{"compound": "Au3TaSe4", "space_group": "P-43m", "method": "PET-OMAD-S (machine-learned potential)", "polycrystalline longitudinal elastic wave velocity vl [km/s]": 2.668, "S-wave velocity of the polycrystalline material [km/s]": 1.461, "elastic Debye temperature θD [K]": 160.4}